DFT results

1. step H2* + Cl* → HCl* + H* on Mo(321) with a preadsorbed Cl coverage of 7.2 nm⁻², in-plane cell area 1.11 nm²: rev-vdW-DF2 (remark: the barrier may be too high, as the path starts above the reactants' lowest state) H–H distance at the transition state (breaking bond) 1.13 angstrom, H-Cl separation at the saddle point for the nascent bond 1.51 angstrom, magnitude of the imaginary vibrational wavenumber at the saddle point, slab kept rigid 500 1/cm, total net Bader charge of the adsorbed species in the TS geometry -0.52 e, E_ZPE(TS) − E_ZPE(IS) -0.07 eV